Calculated properties

Formula	Space group	System	Theory	Remark	Surface energy [J/m2]
Fe5CoNi4	P4/m, #83	(110) surface, 7.9 Å slab	SevenNet-l3i5 (machine-learned potential)	-	2.47
AuBi2Te	R-3m, #166	(11-20) surface, 4.2 Å slab	PET-OMat-S (machine-learned potential)	-	0.22
TaRuCoZn	F-43m, #216	(110) surface, 8.5 Å slab	BLYP	doubtful: it includes the strain energy of another functional's geometry	1.84
MoPt3Ni3	P63/m, #176	(0001) surface, 8.6 Å slab	DFT (PBEsol)	-	2.10
Ga2SiSe	I-42d, #122	(110) surface, 10.0 Å slab	r2SCAN meta-GGA	-	0.73
iridium(III) sulfide	Pbcn, #60	(010) surface, 9.0 Å slab	r2SCAN meta-GGA	-	1.46
CrNi2	I4/mmm, #139	(001) surface, 5.3 Å slab	r2SCAN meta-GGA	-	2.49
Rb2WF4Cl2	C2/m, #12	(010) surface, 12.3 Å slab	optPBE-vdW	doubtful: it includes the strain energy of another functional's geometry	0.45
RhPt5	P4/mmm, #123	(110) surface, 7.8 Å slab	SCAN+rVV10	doubtful: it includes the strain energy of another functional's geometry	2.51
LuTlPo2	R-3m	(11-20) surface, 8.8 Å film	PET-MAD-S 1.6 (machine-learned potential)	-	0.44
CaAu2Zn5	Immm	(100) surface, 9.5 Å film	DFT (PBEsol)	-	0.99
Pb2CdSe2Te	P-3m1, #164	(10-10) surface, 11.1 Å slab	DFT (PBEsol)	-	0.40
PtIn5	I4/mcm, #140	(100) surface, 10.5 Å slab	PET-MAD-S 1.6 (machine-learned potential)	-	0.57
La2NSeF	C2/m, #12	(110) surface, 7.6 Å slab	r2SCAN+SOC	doubtful: it includes the strain energy of another functional's geometry	1.09
Ta2Mo3	P4/mmm	(110) surface, 6.7 Å film	DFT-LDA	doubtful: it includes the strain energy of another functional's geometry	3.43
Ag2In2Sn	P4/mbm, #127	(100) surface, 16.4 Å slab	HSE06 hybrid DFT	doubtful: it includes the strain energy of another functional's geometry	0.44